Simulation summary

At the GGA-PBEsol level, a single W adatom at an A step (with a square microfacet) of Pd(111) (remark: the adatom is metastable, as it's lower once it enters or rearranges the surface) shows a first-neighbor distance to Pd at the foot of the step of 2.37 angstrom, a Bader charge at the foot of the step of 1.02 e and an absolute Hirshfeld spin moment at the foot of the step of 0.00 μB.